Task: estimate the r2SCAN+rVV10 result for Ba$_{6}$RhN (C2/m).
Answer: mean Ba Bader volume 47.5 Å^3, mean Rh Bader volume 43.5 Å^3 and mean N Bader volume 20.6 Å^3

Q: What does r2SCAN give for Ba5In2 (C2/c)?
A: The mean Ba Bader volume is 40.2 Å^3 and the mean In Bader volume is 67.0 Å^3.

Q: What does r2SCAN give for Ba$_{3}$Zn$_{5}$ (P6$_{3}$/mmc)?
A: The mean Ba Bader volume is 30.9 Å^3 and the mean Zn Bader volume is 25.7 Å^3.

Task: estimate the r2SCAN+rVV10 result for CsRbPo4 (P4/mmm).
Answer: mean Cs Bader volume 41.0 Å^3, mean Rb Bader volume 30.8 Å^3 and mean Po Bader volume 46.6 Å^3

Q: What does r2SCAN give for FePd$_{5}$Pt$_{6}$ (Immm)?
A: The mean Fe Bader volume is 9.7 Å^3, the mean Pd Bader volume is 14.0 Å^3 and the mean Pt Bader volume is 16.5 Å^3.

Q: What does r2SCAN+rVV10 give for C$_{18}$H$_{28}$Br$_{2}$ (P$\bar{1}$)?
A: The mean C Bader volume is 9.0 Å^3, the mean H Bader volume is 6.8 Å^3 and the mean Br Bader volume is 32.9 Å^3.

Q: What does r2SCAN give for WFeRuIr (Pmmm)?
A: The mean W Bader volume is 13.2 Å^3, the mean Fe Bader volume is 10.1 Å^3, the mean Ru Bader volume is 14.7 Å^3 and the mean Ir Bader volume is 17.3 Å^3.

Task: estimate the r2SCAN result for Hf$_{2}$Mn$_{3}$Si (C2/m).
Answer: mean Hf Bader volume 14.7 Å^3, mean Mn Bader volume 14.5 Å^3 and mean Si Bader volume 17.5 Å^3

Task: estimate the r2SCAN+rVV10 result for Y$_{4}$SnTe$_{3}$ (Cmmm).
Answer: mean Y Bader volume 17.3 Å^3, mean Sn Bader volume 41.9 Å^3 and mean Te Bader volume 41.3 Å^3

Task: estimate the r2SCAN result for La$_{2}$RuAl (Cm).
Answer: mean La Bader volume 34.6 Å^3, mean Ru Bader volume 32.6 Å^3 and mean Al Bader volume 16.4 Å^3

Q: What does r2SCAN+rVV10 give for Rb$_{4}$IrSbCl$_{12}$ (P4/mmm)?
A: The mean Rb Bader volume is 26.6 Å^3, the mean Ir Bader volume is 14.5 Å^3, the mean Sb Bader volume is 12.9 Å^3 and the mean Cl Bader volume is 29.2 Å^3.

Q: What does r2SCAN give for Hf$_{6}$RuIr$_{5}$ (P2/m)?
A: The mean Hf Bader volume is 12.4 Å^3, the mean Ru Bader volume is 20.0 Å^3 and the mean Ir Bader volume is 22.6 Å^3.

Task: estimate the r2SCAN result for CuPd$_{3}$Se$_{6}$ (R3).
Answer: mean Cu Bader volume 11.9 Å^3, mean Pd Bader volume 16.2 Å^3 and mean Se Bader volume 23.3 Å^3

Q: What does r2SCAN give for Hf$_{6}$RhGa$_{2}$ (P$\bar{6}$2m)?
A: The mean Hf Bader volume is 17.7 Å^3, the mean Rh Bader volume is 24.0 Å^3 and the mean Ga Bader volume is 23.1 Å^3.

Task: estimate the r2SCAN result for Ni7Ir2Cu2 (P-1).
Answer: mean Ni Bader volume 10.6 Å^3, mean Ir Bader volume 16.0 Å^3 and mean Cu Bader volume 10.3 Å^3

Task: estimate the r2SCAN result for Rh2ErSi2 (I4/mmm).
Answer: mean Er Bader volume 15.0 Å^3, mean Rh Bader volume 18.6 Å^3 and mean Si Bader volume 13.8 Å^3

Task: estimate the r2SCAN+rVV10 result for CsI$_{2}$ (I4/mmm).
Answer: mean Cs Bader volume 40.1 Å^3 and mean I Bader volume 52.7 Å^3

Task: estimate the r2SCAN+rVV10 result for BaCu$_{2}$SiSe$_{3}$S (P1).
Answer: mean Ba Bader volume 27.1 Å^3, mean Cu Bader volume 16.2 Å^3, mean Si Bader volume 7.6 Å^3, mean Se Bader volume 31.3 Å^3 and mean S Bader volume 30.3 Å^3

Task: estimate the r2SCAN result for ZrSnSb (P4/nmm).
Answer: mean Zr Bader volume 16.1 Å^3, mean Sn Bader volume 25.0 Å^3 and mean Sb Bader volume 30.9 Å^3

Q: What does r2SCAN give for Ti$_{4}$CoC$_{2}$ (Cmcm)?
A: The mean Ti Bader volume is 9.8 Å^3, the mean Co Bader volume is 20.2 Å^3 and the mean C Bader volume is 13.3 Å^3.

Q: What does r2SCAN give for Ag4Ga2Al (P-1)?
A: The mean Ag Bader volume is 18.1 Å^3, the mean Ga Bader volume is 16.3 Å^3 and the mean Al Bader volume is 12.3 Å^3.

Task: estimate the r2SCAN+rVV10 result for BaMgAs$_{2}$ (I4/mmm).
Answer: mean Ba Bader volume 27.6 Å^3, mean Mg Bader volume 6.4 Å^3 and mean As Bader volume 36.2 Å^3

Q: What does r2SCAN+U give for BaNp4O12 (C2/m)?
A: The mean Ba Bader volume is 21.5 Å^3, the mean Np Bader volume is 15.3 Å^3 and the mean O Bader volume is 16.6 Å^3.

Q: What does r2SCAN+rVV10 give for Hf$_{3}$SbS$_{8}$ (R$\bar{3}$m)?
A: The mean Hf Bader volume is 12.2 Å^3, the mean Sb Bader volume is 16.3 Å^3 and the mean S Bader volume is 28.3 Å^3.